Computed values

Li4Ca3Si2N6 (space group C2/m) / r²SCAN / main component V<sub>zz</sub> of the EFG tensor at Li: 0.23 ×10²¹ V/m² / electric field gradient asymmetry η at the lithium nucleus: 0.39 / magnitude of C<sub>Q</sub>(Li): 0.223 MHz / highest nuclear quadrupole resonance frequency of lithium: 0.114 MHz / main component V<sub>zz</sub> of the EFG tensor at Si: -3.78 ×10²¹ V/m² / electric field gradient asymmetry η at the silicon nucleus: 0.99
Zr4FeN2 (space group Cmcm) / r²SCAN / zirconium 4d occupation number per atom: 2.8 / DOS-weighted average of E − E<sub>F</sub> over occupied Zr 4d states: -2.40 eV / iron 3d occupation number per atom: 6.8 / DOS-weighted average of E − E<sub>F</sub> over occupied Fe 3d states: -2.02 eV / nitrogen 2p occupation number per atom: 4.1 / DOS-weighted average of E − E<sub>F</sub> over occupied N 2p states: -4.69 eV
AuGa (space group Cmcm, #63) / r²SCAN / C<sub>abs</sub>/V of a small sphere in water (400–700 nm): 12 μm²/μm³ / C<sub>abs</sub>/V of a small sphere in water (700–1350 nm): 5.6 μm²/μm³
Fe<sub>2</sub>Ni (space group P-3m1, #164) / r²SCAN / ħω_p (intraband, unscreened): 7.09 eV / minimum unscreened ħω_p over polarizations: 6.98 eV / lowest volume plasmon energy E<sub>p</sub>: 6.99 eV / plasmonic figure of merit −ε′/ε″ at 633 nm: 0.17 / total solar absorptance of an opaque surface: 34 % / luminous transmittance T<sub>lum</sub> for a 10 nm thin film: 21 %
BiRh<sub>2</sub>Te<sub>2</sub> (space group P6<sub>3</sub>/mmc, #194) / r2SCAN+rVV10 / bismuth 6s density of states at the Fermi energy per eV per bismuth atom: 0.013 / bismuth 6p density of states at the Fermi energy per eV per bismuth atom: 0.28 / rhodium 4d density of states at the Fermi energy per eV per rhodium atom: 0.40 / tellurium 5s density of states at the Fermi energy per eV per tellurium atom: 0.022 / tellurium 5p density of states at the Fermi energy per eV per tellurium atom: 0.39
CeNiRhSi<sub>2</sub> (space group P4/nmm, #129) / r²SCAN / volume per atom: 16.0 Å³ per atom
cubic Laves phase SrIr<sub>2</sub> / r²SCAN / C<sub>abs</sub>/V of a small sphere in water (400–700 nm): 13 μm²/μm³ / C<sub>abs</sub>/V of a small sphere in water (700–1350 nm): 2.4 μm²/μm³
CaPtAgAl<sub>5</sub> (space group Imm2, #44) / r²SCAN / density of states at the Fermi energy including spin-orbit interaction: 0.26 per eV per atom
NaGdAs<sub>2</sub>O<sub>7</sub> (space group C2, #5) / r²SCAN / depth of the opposite-spin VBM below the overall VBM: 0.10 eV / spin splitting between the conduction band edges: 0.05 eV
TmPtSi (space group Pnma) / r²SCAN / reflectivity at 450 nm: 39 % / reflectivity at 550 nm: 44 % / reflectivity at 633 nm: 43 % / reflectivity at 650 nm: 43 %
Sc6Rh2Ag (space group Immm) / r²SCAN / scandium 3d density of states at the Fermi energy per eV per scandium atom: 1.15 / rhodium 4d density of states at the Fermi energy per eV per rhodium atom: 0.22 / silver 4d density of states at the Fermi energy per eV per silver atom: 0.089
SrCoN (space group P4<sub>2</sub>/mmc, #131) / r²SCAN / total solar absorptance of an opaque surface: 62 % / luminous transmittance T<sub>lum</sub> for a 10 nm thin film: 28 % / hyperbolic window width: 0.00 eV / mean imaginary dielectric constant ε₂ due to interband transitions at wavelengths of 800 to 2500 nm: 9.2
technetium tribromide (TcBr<sub>3</sub>) (space group P6<sub>3</sub>/mcm, #193) / r2SCAN+rVV10 / main component V<sub>zz</sub> of the EFG tensor at Tc: -10.2 ×10²¹ V/m² / electric field gradient asymmetry η at the technetium nucleus: 0.08 / magnitude of C<sub>Q</sub>(Tc): 31.8 MHz / highest nuclear quadrupole resonance frequency of technetium: 5.29 MHz / main component V<sub>zz</sub> of the EFG tensor at Br: -29.1 ×10²¹ V/m² / electric field gradient asymmetry η at the bromine nucleus: 0.20
Rb<sub>3</sub>U<sub>2</sub>NpSe<sub>6</sub> (space group C2/m, #12) / r2SCAN+rVV10 shifted to the HSE06 gap / RI at 589 nm (vibration direction 14° from b): 1.95 / refractive index at 589 nm in a direction 14° from the a axis: 2.03 / refractive index at 589 nm normal to the ab plane: 2.23
Ba4MnGa2S6F4 (space group Cmce) / r²SCAN / largest magnetic moment from the spin density integrated over an atomic sphere: 4.40 μB / altermagnetic stabilisation energy, min E<sub>other</sub> − min E<sub>AM</sub>: -1.2 meV per magnetic atom
CsLiHg2Cl6 (space group R-3) / r2SCAN+SOC / electronic band gap at the r2SCAN+SOC level: 3.07 eV
MoNi5Zn4 (space group P4/mmm) / r²SCAN / interband imaginary permittivity ε″ at 0.5 eV: 84 / interband imaginary permittivity ε″ at 0.75 eV: 65 / interband imaginary permittivity ε″ at 1 eV: 34 / interband imaginary permittivity ε″ at 1.25 eV: 31 / interband imaginary permittivity ε″ at 1.5 eV: 24 / interband imaginary permittivity ε″ at 2 eV: 20
Rb<sub>2</sub>TaBr<sub>4</sub>Cl<sub>2</sub> (space group C2/m, #12) / r2SCAN+rVV10 / ΔH<sub>f</sub>: -1.66 eV per atom
Co<sub>2</sub>FeSe<sub>4</sub> (space group C2/m, #12) / r²SCAN / plasma frequency: 1.31 eV / RMS Fermi velocity: 2.13 ×10⁵ m/s / ρλ: 66.3 ×10⁻¹⁶ Ω m² / ħω_p,min: 1.03 eV / largest principal plasma frequency: 1.66 eV / ρλ product along the best axis: 45.3 ×10⁻¹⁶ Ω m²
CaMg2(SO4)3 (space group P63/m) / r²SCAN / in-plane (ab) electron effective mass: 0.76 m_e / electron mass parallel to the c-axis: 0.62 m_e
TiNbB3 (space group Cmcm) / r²SCAN / d<sub>NN</sub>(B–B): 1.74 Å / shortest Nb–B bond length: 2.37 Å / shortest Ti–B bond length: 2.39 Å
HgIn<sub>4</sub>Te<sub>3</sub> (space group P2/c, #13) / r2SCAN+rVV10 / N(E<sub>F</sub>): 0.31 per eV per atom
Ca<sub>2</sub>Cu<sub>4</sub>GeSi (space group P-3m1, #164) / r²SCAN / calcium 3d density of states at the Fermi energy per eV per calcium atom: 0.35 / copper 3d density of states at the Fermi energy per eV per copper atom: 0.080 / germanium 4s density of states at the Fermi energy per eV per germanium atom: 0.029 / germanium 4p density of states at the Fermi energy per eV per germanium atom: 0.30 / silicon 3p density of states at the Fermi energy per eV per silicon atom: 0.32
RbBeCmF<sub>6</sub> (space group P2<sub>1</sub>/m, #11) / r²SCAN / hull distance: 0.0 meV/atom / cohesive energy of the solid: 5.29 eV per atom / volumetric mass density: 5.74 g/cm3 / total moment μ<sub>tot</sub>: 0.00 μB per formula unit / SOC-corrected formation energy: -3.770 eV per atom